Calculated properties

ScNiGa5 (space group #123) / DFT-r2SCAN / total solar absorptance of a smooth, flat surface: 37 % / plasmonic figure of merit −ε′/ε″ at 800 nm: 0.00 / optical reflectance for 800 nm light: 58 % / visible light transmittance of a film 10 nm thick: 14 %
Sr2MgO2Cl2 (space group #139), carriers: both / PBEsol, with HSE06's band energies / best-axis electron mobility from a full-matrix-element calculation: 43 cm²/(V s) / basal-plane electron mobility (tetragonal, trigonal or hexagonal crystal): 43 cm²/(V s) / electron mobility along [001] (tetragonal) or [0001] (trigonal or hexagonal): 30 cm²/(V s) / weighted electron mobility μ(m*_DOS/m_e)^(3/2): 14 cm²/(V s) / electron momentum relaxation time: 11 fs / acoustic phonon contribution to electron resistivity (to the nearest 5%): 0.0 %
full-Heusler Fe2TiGe / DFT-r2SCAN / density: 8.18 g/cm^3 / cohesion energy: 4.76 eV per atom
Ba2PdHg (space group #38) / anisotropic Eliashberg theory in PBEsol / superconducting critical temperature T_c (anisotropic Migdal–Eliashberg): 0.3 K
Zn3AsBr3 (space group Pm) / r2SCAN+rVV10 / E_form: -0.72 eV per atom
Hg3SnF6 (space group #58), non-spin-polarized / DFT-r2SCAN / calculated min. direct gap: 2.60 eV
CaGe2As2 (space group #166) / DFT-r2SCAN / E_form: -0.47 eV per atom
TlSbP2Se6 (space group #4) / r2SCAN+rVV10 (remark: without LO-TO splitting) / highest Γ-point phonon frequency: 507 cm-1
HgZnTe2 (space group #160) / r2SCAN+rVV10 / lowest optical phonon frequency at Γ: 26 cm-1 / maximum vibrational wavenumber: 190 cm-1
PbNb2CCl2 (space group P-3m1) / r2SCAN+rVV10 / lowest optical phonon frequency at Γ: -17 cm-1 / frequency of the highest optical mode at q = 0 neglecting LO–TO splitting: 693 cm-1
TlBiS2 (space group #160), gap: HSE06, wavelength: 589, thickness: 500 / an independent-particle absorption spectrum (r2SCAN+rVV10, shifted to HSE06's gap) / calculated energy of the absorption threshold above the fundamental gap: 0.56 eV / variation of the optical absorption onset with polarisation: 0.59 eV / abs. coeff. (589 nm): 3.33 per μm / maximum theoretical power conversion efficiency (PCE) of a solar absorber layer 500 nm thick: 21.3 % / RI at 589 nm: 4.51 / refractive-index anisotropy at 589 nm: 0.392
NbSn2 (space group Fddd) / r2SCAN+rVV10 / spectral bandwidth of optical hyperbolicity: 0.00 eV / chroma √(a*² + b*²): 2 / lightness index L*: 76 / a* (+ red, − green): 0.00 / b* (yellowness/blueness): 2 / minimum plasma energy over polarizations: 3.01 eV